| Crystal | Space group | System | Method | Remark | Result |
|---|---|---|---|---|---|
| alpha-Si3N4 | - | - | RPBE | - | hole mass (harmonic mean over directions) 1.421 m_e |
| rhombohedral MgCdZrGeO6 | No. 146 | - | DFT (PBEsol) | - | hole mass (harmonic mean over directions) 1.995 m_e |
| cubic SnSiO4 | No. 216 | - | PBEsol+U | doubtful | hole mass (harmonic mean over directions) 2.526 m_e |
| rock-salt SrSe | No. 225 | -2.4% uniaxial deformation along [001] | DFT (PBEsol) | - | hole mass (harmonic mean over directions) 0.420 m_e; energy relative to the unstrained cell 6.275 meV/atom; uniaxial stress, positive in tension -2.894 GPa |
| monoclinic ZnGeO2 | No. 12 | - | DFT-LDA | - | hole mass (harmonic mean over directions) 0.849 m_e |
| SnSSe | - | nanosheet, ε_biax = +0.8% in plane | r2SCAN+rVV10 | - | hole mass (harmonic mean over directions) 0.391 m_e |
| hexagonal Zr3Si3N8 | No. 174 | - | DFT (PBE) | doubtful | hole mass (harmonic mean over directions) 3.225 m_e |
| HfGeSi2O8 | Pmmm | - | r2SCAN meta-GGA | - | hole mass (harmonic mean over directions) 1.831 m_e |
| tetragonal Sr3SnTiO7 | No. 107 | - | DFT (PBEsol) | - | hole mass (harmonic mean over directions) 1.394 m_e |
| hexagonal BN | No. 194 | (0001)-plane biaxial strain: +2.4% | rVV10 | doubtful | hole mass (harmonic mean over directions) 1.205 m_e |
| trigonal WMoSe2Te2 | No. 156 | at a pressure of 0.5 GPa | PBE+D3(BJ) | - | hole mass (harmonic mean over directions) 1.015 m_e |
| monoclinic InSc3O6 | No. 6 | at a pressure of 8 GPa | DFT (PBE) | doubtful | hole mass (harmonic mean over directions) 1.371 m_e |
| rhombohedral Sc3In2N5 | No. 166 | -2.4% uniaxial deformation along [0001] | DFT (PBEsol) | - | hole mass (harmonic mean over directions) 0.574 m_e; energy relative to the unstrained cell 7.189 meV/atom; uniaxial stress, positive in tension -7.896 GPa |
| YScAl2N4 | Pmm2 | -4.5% uniaxial strain along [100], other dimensions held | DFT (PBEsol) | - | hole mass (harmonic mean over directions) 0.411 m_e; energy relative to the unstrained cell 34.71 meV/atom; uniaxial stress, positive in tension -24.01 GPa |
| monoclinic HfSi5N8 | No. 6 | - | GFN1-xTB (tight binding) | - | hole mass (harmonic mean over directions) 2.362 m_e; shear modulus (Hill average) 54.59 GPa; Young's modulus (Hill average) 147.3 GPa; Poisson's ratio (Hill average) 0.349; longitudinal speed of sound in a polycrystal 7.449 km/s |
| monoclinic GeSiO4 | No. 7 | +1% uniaxial deformation along [010] | DFT (PBE) | - | hole mass (harmonic mean over directions) 2.526 m_e |